{"compound": "Hf₂Co₂Zn", "system": "slab model of the (010) surface, ~10 Å thick, indexed on the ordered crystal's axes", "method": "DFT-PBEsol", "work function Φ [eV]": 4.3}
{"compound": "MoCu", "space_group": "P4/mmm", "system": "(101) surface, 8.7 Å thick film", "method": "r2SCAN+SOC", "work function Φ [eV]": 5.0}
{"compound": "La₃ZnN", "space_group": "R3̄c", "system": "(112̄0) surface, 10.6 Å thick film", "method": "DFT-r2SCAN", "work function Φ [eV]": 2.2}
{"compound": "Ba4SiGe", "space_group": "R-3m", "system": "(11-20) surface, 8.3 Å film", "method": "DFT-PBEsol", "work function Φ [eV]": 2.5}
{"compound": "Zn₄Al", "system": "slab model of the (101̄1) surface, ~10 Å slab cut parallel to {733} of the cubic parent structure, with Cd occupying the outermost Zn sites", "method": "DFT-r2SCAN", "work function Φ [eV]": 4.3}
{"compound": "Ti₆SnSb₂", "system": "slab model of the (101̄0) surface, approximately 12 Å thick, indexed in the ordered unit cell, with Ta on the outermost Ti sites", "method": "DFT (LDA)", "work function Φ [eV]": 4.0}
{"compound": "BaPd₂Au", "space_group": "R3̄m", "system": "(112̄0) surface, 4.6 Å thick film", "method": "r2SCAN+SOC", "work function Φ [eV]": 3.8}
{"compound": "TaCoCuAl", "space_group": "P4mm", "system": "(110) surface, 9.9 Å film", "method": "DFT (LDA)", "work function Φ [eV]": 4.6}
{"compound": "Mg₂NbPd₃", "space_group": "P4/mmm", "system": "(110) surface, 6.2 Å thick film", "method": "DFT (LDA)", "work function Φ [eV]": 4.3}
{"compound": "SrMgAg", "space_group": "Pnma", "system": "(001) surface, 8.8 Å film", "method": "DFT-r2SCAN", "work function Φ [eV]": 2.5}
{"compound": "NdAsO4", "space_group": "I41/a", "system": "(001) surface, 8.6 Å film", "method": "DFT-PBEsol", "work function Φ [eV]": 5.6}
{"compound": "Sc4Co2Cu", "space_group": "R-3m", "system": "(0001) surface, 14.1 Å film", "method": "DFT-PBEsol", "work function Φ [eV]": 2.8}
{"compound": "W₅Ag", "system": "slab model of the (010) surface, approx. thickness: 14 Å, orientation: {100} (parent cubic basis)", "method": "HSE12s", "work function Φ [eV]": 4.3}
{"compound": "Sc₂PdCu₂", "system": "slab model of the (110) surface, approximately 12 Å thick, indexed in the ordered unit cell, with Au on the outermost Cu sites", "method": "DFT-HSE06", "work function Φ [eV]": 3.9}
{"compound": "HfMo₂Ga₂", "space_group": "P4/mbm", "system": "(101) surface, 10.6 Å thick film", "method": "DFT-r2SCAN", "work function Φ [eV]": 3.8}
{"compound": "TiMo₂Al", "space_group": "F4̄3m", "system": "(110) surface, 11.0 Å thick film", "method": "DFT-HSE06", "work function Φ [eV]": 4.5}
{"compound": "V₃WRu₂", "space_group": "Cmmm", "system": "(010) surface, 6.4 Å thick film", "method": "DFT-r2SCAN", "work function Φ [eV]": 4.8}
{"compound": "TiNbVIr", "space_group": "F4̄3m", "system": "(110) surface, 6.5 Å thick film", "method": "r2SCAN+SOC", "work function Φ [eV]": 4.5}
{"compound": "Nb₃WMo₂", "system": "slab model of the (001) surface, ~14 Å slab cut parallel to {110} of the cubic parent structure, with Si occupying the outermost Mo sites", "method": "DFT-r2SCAN", "work function Φ [eV]": 4.4}
{"compound": "PdNiAuIn₂", "space_group": "P3m1", "system": "(112̄0) surface, 6.6 Å thick film", "method": "DFT-r2SCAN", "work function Φ [eV]": 4.5}
{"compound": "HfGeTe", "space_group": "P4/nmm", "system": "(100) surface, 9.6 Å thick film", "method": "DFT-HSE06", "work function Φ [eV]": 4.5}
{"compound": "Ni3Al", "space_group": "Pmmn", "system": "(001) surface, 12.8 Å film", "method": "DFT-PBEsol", "work function Φ [eV]": 4.9}
{"compound": "CaIn3Bi2", "space_group": "C2/c", "system": "(100) surface, 10.6 Å film", "method": "WC", "work function Φ [eV]": 4.0}
{"compound": "Hf2ZrRhAu2Al3", "space_group": "Amm2", "system": "(010) surface, 17.4 Å film", "method": "r2SCAN+SOC", "work function Φ [eV]": 3.7}
{"compound": "RhCo", "space_group": "I4₁/amd", "system": "(110) surface, 7.7 Å thick film", "method": "r2SCAN+rVV10", "work function Φ [eV]": 4.7}
{"compound": "ErIr₂Si₂", "space_group": "I4/mmm", "system": "(100) surface, 4.0 Å thick film", "method": "DFT-HSE06", "remark": "doubtful", "work function Φ [eV]": 4.5}
{"compound": "InSiS3", "system": "neutral In vacancy in a sheet, 30-atom cell", "method": "LAK", "remark": "doubtful", "work function Φ [eV]": 5.6}
{"compound": "Y₂IrSi₂", "space_group": "C2/m", "system": "(010) surface, 4.2 Å thick film", "method": "DFT-PBEsol", "work function Φ [eV]": 3.4}
{"compound": "Fe₄Pd₄Ni₅", "system": "slab model of the (100) surface, approximately 9 Å thick, indexed in the ordered unit cell, with Mn on the outermost Fe sites", "method": "HISS", "remark": "doubtful: the cells may be in different spin or electronic states, so their differences needn't come from the stated change", "work function Φ [eV]": 4.0}
{"compound": "SrPd₂Sb", "space_group": "Pnma", "system": "(100) surface, 11.6 Å thick film", "method": "DFT-r2SCAN", "work function Φ [eV]": 4.2}
{"compound": "NbWS3Se", "space_group": "Pm", "system": "sheet, 1 layer", "method": "rVV10", "remark": "doubtful", "work function Φ [eV]": 5.7}
{"compound": "Ni₂AuSn₂Sb₂", "space_group": "R3̄m", "system": "(0001) surface, 8.8 Å thick film", "method": "DFT-PBEsol", "work function Φ [eV]": 4.5}